DFT results

one Rh atom on free-standing monolayer 1H-MoS2 with a vacancy of one Mo and all its six S neighbours, where it lands, in a periodic sheet of 74 atoms; r2SCAN+rVV10; highest filled level relative to the vacuum (on the atom's side) -5.75 eV; lowest empty level relative to the vacuum (on the atom's side) -5.57 eV
Si-terminated fluorite NiSi2(111) / C11b WSi2(110) junction, bottom-up, matched 4:3 in-plane cells, ≤ 1.6% lattice strain, aligned close-packed directions; r2SCAN + Landauer transport (remark: this method missed its lab check on sharp joins of pure metals; an idealized interface; sensitive to the cell, as the crystal has few channels); specific resistance 6.39 fΩ m²; mean electron reflection probability (incident from the lower NiSi2) 83.5 %; mean electron reflection probability (incident from the upper WSi2) 32.7 %; Landauer conductance per area 0.09093 ×10¹⁵ S/m²
an isolated pair of neutral Rb and Tl atoms, lowest electronic state found, classical scattering by the repulsive part of the potential, Rb striking Tl at rest, by laboratory energy; scalar-relativistic r2SCAN (remark: not checked against measurements); nuclear stopping cross section (at 142 eV) 329 eV Å²; nuclear stopping cross section (at 425 eV) 621 eV Å²; nuclear stopping cross section (at 1418 eV) 1180 eV Å²; nuclear stopping cross section (at 4255 eV) 1930 eV Å²
an isolated pair of neutral Pt and Au atoms, lowest electronic state found, head-on collision, by centre-of-mass energy; scalar-relativistic CCSD(T) (remark: not checked against measurements); distance of closest approach (at 300 eV) 1.031 Å
silver (Ag) in Fm-3m, No. 225, Ti on Ag's site at the intrinsic stacking fault on (111); PBEsol on r2SCAN geometries (remark: not checked against measurements; this method finds another magnetic state); segregation energy (on the site nearest the fault plane, negative if bound) 0.043 eV; segregation energy (on the lowest site near the fault, negative if bound) 0.006 eV
TiN(111), with a full layer of F in the places of the next N, reaction F* + H2 → H* + HF, 0.93 nm² cell, gas at 10 Pa; transition-state theory on r2SCAN+rVV10 (remark: this method missed its lab check on barriers); log10 of the net rate per site in s⁻¹, ignoring competing reactions (150 °C) -18.8; log10 of the net rate per site in s⁻¹, ignoring competing reactions (250 °C) -14.8; log10 of the net rate per site in s⁻¹, ignoring competing reactions (350 °C) -12.0; log10 of the net rate per site in s⁻¹, ignoring competing reactions (450 °C) -10.0
gas-phase reaction Ti(NMe2)3(OH) → Ti(NMe2)3 + OH; a collision-limit estimate on CCSD(T)//PBE0-D3(BJ) (remark: not checked against measurements); log10 of an upper bound on the high-pressure rate constant in s⁻¹ (200 °C) -37.5; log10 of an upper bound on the high-pressure rate constant in s⁻¹ (300 °C) -28.0; log10 of an upper bound on the high-pressure rate constant in s⁻¹ (400 °C) -21.3
S_Mo substitutional defect at the (103) symmetric [010]-tilt grain boundary in C11b MoSi2, Mo-site substitution at the site of greatest compression, GB area per solute 0.99 nm²; r²SCAN (remark: not checked against measurements); segregation energy from a substitutional site in bulk MoSi2 (negative if bound) -0.74 eV
H-terminated Si(111) surface, one H atop each top Si atom, after Cl substitution of 5.2 H nm⁻², removal of one surface atom as SiCl2(g), 1.15 nm² supercell; rev-vdW-DF2//r2SCAN+rVV10 (remark: not checked against measurements; an upper bound); removal energy (at the easiest site found, with any ligands taken from the surface) 5.27 eV
zircon-type hafnium silicate, V_O-F_O complex, charge -2, Cs symmetry, atom: the defect's F, with 2 Hf, 1 O and 1 Si as neighbours; RPBE at r2SCAN's lattice; single-atom (Einstein) wavenumber (stiffest axis, with all other atoms held) 419 cm-1
amorphous InGaZnO4 of low density (5.53 g/cm³), Zn atom (bonded to 4 O; 3.72 Å from the defect) at an O vacancy holding one H (charge -1; as H on metal; the missing O was bonded to 1 Ga and 3 Zn; nearest metals Zn at 2.0 Å, Ga at 2.2 Å, Zn at 2.5 Å, Zn at 2.5 Å and Zn at 2.7 Å); r²SCAN (remark: such values missed their lab check; a learned potential made the glass; it may ionize in a larger cell; metals trap two of the electrons, and in HSE06 such forms are almost never as stable as charge +1); quadrupole coupling C_Q of ⁶⁷Zn 25.0 MHz; field-gradient asymmetry η 0.65
Ga2O3 (amorphous), Ga atom (with a share of the trapped electrons; neighbours O at 1.87, 1.87 and 1.88 Å; nearest metal Ga at 2.38 Å; 4.71 Å from the defect) at interstitial H (charge -1; as a hydroxyl; nearest metals Ga at 2.4 Å, Ga at 2.4 Å, Ga at 2.8 Å, Ga at 3.0 Å and Ga at 3.3 Å); r²SCAN (remark: a learned potential made the glass; metals trap two of the electrons, and in HSE06 such forms are almost never as stable as charge +1; includes a lasting rearrangement of the glass); gain of s electrons in the atom's sphere (relative to the same atom without the defect) 0.10
gaseous SnF4(thf), name: tetrafluoro(tetrahydrofuran)tin; binary-encounter-Bethe (BEB) theory on Hartree-Fock orbitals with an ωB97M-V threshold (remark: not checked against measurements); electron-impact ionization rate coefficient (Maxwellian electrons, kT = 2 eV) 7.1e-17 m³/s; electron-impact ionization rate coefficient (Maxwellian electrons, kT = 3 eV) 9.6e-16 m³/s; electron-impact ionization rate coefficient (Maxwellian electrons, kT = 5 eV) 9.9e-15 m³/s; electron-impact ionization rate coefficient (Maxwellian electrons, kT = 10 eV) 7.5e-14 m³/s
gaseous GaBr3(SMe2), name: tribromo(dimethyl sulfide)gallium; binary-encounter-Bethe (BEB) theory on Hartree-Fock orbitals with an ωB97M-V threshold (remark: not checked against measurements); total electron-impact ionization cross section at 12 eV 0.927 Å²; total electron-impact ionization cross section at 15 eV 4.17 Å²; total electron-impact ionization cross section at 20 eV 9.64 Å²; total electron-impact ionization cross section at 30 eV 16.8 Å²; total electron-impact ionization cross section at 50 eV 22.2 Å²; total electron-impact ionization cross section at 70 eV 22.9 Å²
surface reaction IrHF5_ads → IrF5_ads + H_ads on single-crystal Ir(111); harmonic transition-state theory on optB88-vdW//rev-vdW-DF2 (remark: the same calculation in rev-vdW-DF2 missed its lab check on barriers); log10 of the forward rate constant in s⁻¹ (200 °C) 12.8; log10 of the forward rate constant in s⁻¹ (300 °C) 12.9; log10 of the forward rate constant in s⁻¹ (400 °C) 13.0; log10 of the backward rate constant in s⁻¹ (300 °C, per site at unit coverages) 7.3
V_O–N complex near the a-Al2O3/a-InGaZn4O7 interface, within non-crystalline Al2O3, 0.2 Å from interface no. 1; TASK (remark: one site in one model; the glass itself may hold the carrier; the same calculation in HSE06 missed its lab check); transition level above valence band of amorphous InGaZn4O7 (+1/-1) 0.32 eV
the reaction NiI2* → NiI* + I* on Ni/Si-terminated NiSi(111); RPBE//rev-vdW-DF2 (remark: this method puts whole depositions too far uphill); reaction energy (each species adsorbed separately) -0.71 eV
elementary step *Al(CH3CH(CH2)CH3)Br → *Al(CH3CH(CH2)CH3) + *Br on the Al termination of Al3Ta(110); RPBE//rev-vdW-DF2; activation barrier from the adsorbed reactant 0.33 eV
the gas-phase dissociative ionization e⁻ + ClCO → CCl⁺ + O + 2 e⁻; CCSD(T)//ωB97X-D3(BJ) (remark: not checked against measurements); thermochemical threshold energy at 0 K 15.93 eV
α-cristobalite SiO2(101) with 2.4 OSiMe3 and 2.4 OH per nm², intact adsorbed aniline, coverage 0.61 per nm²; r2SCAN on r2SCAN+rVV10 geometries (remark: one of several forms of this termination); shift of the vacuum level by the adsorbate (relative to the adsorbate-free surface) -0.04 eV
AlN(10-10) surface without adsorbates, reaction SiH4(g) → SiH3* + H* (dissociative adsorption; SiH3 goes to the Al atom and H to the N atom) at two top atoms that surface each other across a trough (bare Al and bare N), 1.23 nm² supercell; HSE06-D3(BJ)//r2SCAN+rVV10 (remark: r2SCAN+rVV10 missed its lab check on barriers); activation barrier (from the adsorbed state) 0.56 eV; transition-state energy (relative to the separated reactants) -0.10 eV; reverse barrier 1.72 eV
amorphous HfO2 with 6.7 OH per 100 Å² of surface, reaction O-H* + Hf(NMe2)4 → O-Hf(NMe2)3* + HNMe2 (Hf(NMe2)4 = tetrakis(dimethylamido)hafnium) at a full inhibitor layer of butylamine (bound by BuNH2 + OH* → C4H10N* + H2O; 4.2 per nm²), surface cell area 1.19 nm²; r2SCAN+rVV10 (remark: a surface atom is drawn up, over an unknown barrier; an unconfirmed saddle; one patch of a glass that a learned potential made); reacting H-N distance at the transition state 1.31 Å; reacting Hf-O distance at the transition state 2.24 Å; reacting O-H distance at the transition state 1.19 Å; reacting Hf-N distance at the transition state 2.24 Å
bare Cu(111) slab, surface Cu atom (bonded to 9 Cu, and to Si of the adsorbate; level with the adsorbate-free surface's top heavy atom; Cu-Cu 2.49 to 2.58 Å, Cu-adsorbate Si 2.83 Å) beside reacted SiHCl3 (split into Cl2HSi (on Cu) and Cl (on Cu)), adsorbed at an areal density of 1.14/nm²; RPBE ΔSCF on r2SCAN+rVV10 geometries (remark: its lab check passed, but had no case like this; other products may be lower); core-level Cu 2p3/2 binding energy (from the Fermi level, calibrated to one measured line) 932.61 eV; core-level Cu 2p3/2 binding-energy shift (relative to the substrate's own line) -0.20 eV
W(110) (clean surface), reaction Ta(NMe2)5 → Ta(NMe2)4* + NMe2* (Ta(NMe2)5 = pentakis(dimethylamido)tantalum) at a full inhibitor layer of acetic acid (bound by AcOH → C2H3O2* + ½ H2; 7.4 per nm²), less one molecule per cell,, 1.48 nm² periodic slab, gas held at 10 Pa; transition-state theory on optB88-vdW//r2SCAN+rVV10 (remark: not checked against measurements; from a constrained structure, not a true saddle; the final products' energy is unknown; the inhibitors move aside, over an unknown barrier; with estimated vibrations); log10 of the net rate per site in s⁻¹, ignoring competing reactions (150 °C) -76.9; log10 of the net rate per site in s⁻¹, ignoring competing reactions (250 °C) -63.4; log10 of the net rate per site in s⁻¹, ignoring competing reactions (350 °C) -54.2